Computed values

compound & symmetry & case & method & result \\
\hline
HfPdCuIn & F-43m & +4.5% biaxial strain in the (110) plane & LDA (VWN) & density of states N(E) averaged over approximately E$_F$ ± 0.2 eV 0.430 states/eV per atom; ⟨v$_F$⟩ 4.849 10⁵ m/s \\
Mg$_2$PdAl intermetallic & P6$_3$/mmc & - & hybrid DFT (HSE06) & density of states N(E) averaged over approximately E$_F$ ± 0.2 eV 0.248 states/eV per atom \\
GdIr$_2$Ga$_2$ intermetallic & I4/mmm & +2% uniaxial deformation along [001] & hybrid DFT (HSE06) & density of states N(E) averaged over approximately E$_F$ ± 0.2 eV 0.395 states/eV per atom; electron spin polarization in an energy window around E$_F$ -9.27 %; largest local magnetic moment (spin contribution) 7.145 Bohr magnetons; E$_{strained}$ − E$_{unstrained}$ 3.476 meV atom⁻¹; uniaxial normal stress (compression negative) 3.059 GPa \\
ordered GeS$_{0.5}$Se$_{0.5}$Te & P3m1 & - & DFT-LDA & density of states N(E) averaged over approximately E$_F$ ± 0.2 eV 0.593 states/eV per atom \\
Ag$_2$CuNiTi$_2$Zn$_2$ & P$\bar{4}$m2 & - & DFT (PBEsol) & density of states N(E) averaged over approximately E$_F$ ± 0.2 eV 0.672 states/eV per atom; Voigt–Reuss–Hill shear modulus 31.04 GPa; VRH-averaged elastic modulus E 86.84 GPa; stiffness matrix element C11 223.4 GPa; stiffness matrix element C12 69.32 GPa; stiffness matrix element C13 137.3 GPa \\
V4RhAu3 & I4/mmm & - & AM05 & density of states N(E) averaged over approximately E$_F$ ± 0.2 eV 0.965 states/eV per atom \\
SnGe3C2 & P3m1 & +1.6% biaxial strain in the (0001) plane & LDA (VWN) & density of states N(E) averaged over approximately E$_F$ ± 0.2 eV 0.113 states/eV per atom \\
BaPdPt2O6 & Cmmm & - & DFT (PBEsol) & density of states N(E) averaged over approximately E$_F$ ± 0.2 eV 0.276 states/eV per atom; Voigt–Reuss–Hill shear modulus 51.54 GPa; VRH-averaged elastic modulus E 141.3 GPa; VRH Poisson's ratio 0.371; speed of sound (longitudinal, polycrystalline) 5.137 km/s; v$_t$ (polycrystal) 2.328 km/s \\